Simulation summary

[r²SCAN] CaLu2HfO6 (space group P21): mass per unit volume = 8.57 g cm⁻³, decomposition energy (negative if stable) = 51 meV atom⁻¹, crystal binding energy relative to isolated atoms = 7.12 eV atom⁻¹
[r2SCAN+rVV10] SnSe (space group Cmc21): mass per unit volume = 6.04 g cm⁻³, decomposition energy (negative if stable) = 8 meV atom⁻¹, crystal binding energy relative to isolated atoms = 3.55 eV atom⁻¹ [experiment: SnSe (Pnma): density 6.179 g/cm³, cohesive energy 619 kJ/mol, or 3.21 eV per atom (heats of formation)]
[r2SCAN+rVV10] BeCO3 (space group P63/m): net magnetization = 0.00 μ_B/atom
[an optimally tuned hybrid (PBE-based, with a spin-orbit correction)] α-CuAlCl4: theoretical difference between the minimum direct gap and the fundamental gap with the optimally tuned hybrid functional = 0.11 eV
[HSEsol] NaAlS2 (space group R-3m): theoretical band gap = 3.52 eV
[r²SCAN] GdCuAl3 (space group I4mm): net magnetization = 0.00 μ_B/atom
[DD-r2SCANH with spin-orbit coupling] KCuSe (space group I4/m): theoretical band gap = 1.00 eV
[r2SCAN+rVV10] KPbNbTcO6 (space group P4/nmm): net magnetization = 0.00 μ_B/atom
[r²SCAN] Ti5Si3O (space group P63/mcm): mean atomic volume = 13.5 Å^3/atom
[r²SCAN] CoNi3Zn2P2 (space group Pm): E_f = -0.30 eV atom⁻¹
[GGA-PBE] LaMgSi (space group P4/nmm): net magnetization = 0.22 μ_B/atom
[r2SCAN+rVV10] Pa2FeSb4 (space group P-4m2): mass per unit volume = 9.69 g cm⁻³, crystal binding energy relative to isolated atoms = 4.78 eV atom⁻¹, DOS at E_F = 0.407 per eV per atom
[r2SCAN+U] Ni6Pa2O11 (space group I4/mmm): E_f = -2.17 eV atom⁻¹
[r2SCAN+rVV10] OsCl5 (space group C2/m): mean atomic volume = 24.3 Å^3/atom
[r²SCAN] Cs2TiO3 (space group Cmcm): mean atomic volume = 19.8 Å^3/atom
[r²SCAN] RbGdO2 (space group R-3m): maximum local magnetic moment = 6.87 μ_B, saturation magnetisation μ_0M_s = 0.00 T, magnetic energy difference ΔE = E_other − E_FM (lowest-energy other order) = -4 meV per magnetic atom
[r2SCAN+U] NaCrTcO4 (space group Cmc21): mean atomic volume = 10.4 Å^3/atom
[r2SCAN+rVV10] Li2MgSiSe4 (space group I-4): theoretical band gap = 3.31 eV
[r2SCAN+rVV10] CaAl2Se4 (space group R-3m): net magnetization = 0.00 μ_B/atom
[r²SCAN] Nb2Rh6B (space group I4/mmm): E_f = -0.55 eV atom⁻¹
[r²SCAN] V5W7Os4 (space group P2): mean atomic volume = 14.7 Å^3/atom
[r²SCAN] GdCoF6 (space group R-3): maximum local magnetic moment = 6.85 μ_B, saturation magnetisation μ_0M_s = 0.75 T, magnetic energy difference ΔE = E_other − E_FM (lowest-energy other order) = 2 meV per magnetic atom
[r2SCAN+U] KCuMnF6 (space group I4/mmm) (remark: the magnetic order is undecided): net magnetization = 0.44 μ_B/atom
[r²SCAN] ScMgGa (space group P-62m): mean atomic volume = 19.9 Å^3/atom
[HSE] Ba2Ag(PO4)2 (space group C2/m): theoretical smallest direct gap = 2.32 eV, mass per unit volume = 4.37 g cm⁻³
[HSE] CsCuSe (space group P63/mmc): theoretical smallest direct gap = 1.47 eV
[r²SCAN] CsAsS2 (space group P21/c): mean atomic volume = 35.9 Å^3/atom
[RPBE] Ni2Mo3O8 (space group P63mc), compare: mixture: volume V from the Hammer–Hansen–Nørskov functional (RPBE) = 11.40 Å^3/atom, ΔE_f (RPBE) = -1.386 eV atom⁻¹, highest RPBE on-site magnetic moment = 1.51 μ_B
[r²SCAN] LiFeF4 (space group P2/c): theoretical band gap = 2.80 eV
[GGA-PBE] Mo3NiB3 (space group Cmcm): mean atomic volume = 10.4 Å^3/atom
[r2SCAN+rVV10] AgBiTe2 (space group P2/m): mass per unit volume = 7.32 g cm⁻³, crystal binding energy relative to isolated atoms = 2.83 eV atom⁻¹ [experiment: AgBiTe2 (phase not stated): density 8.14 g/cm³ (X-ray density)]
[GGA-PBEsol] HoScS3 (space group R32): mass per unit volume = 4.54 g cm⁻³